Computed values

When Ni₃FeCd₂O₈ (space group #166) is calculated with PBE+U, the magnetic moment per atom is 0.57 μ_B/atom.
We ran LDA on Ni₃Fe₃Si₂ (space group #47) (-2% biaxial strain in the (100) plane) and found that its magnetic moment per atom is 0.77 μ_B/atom.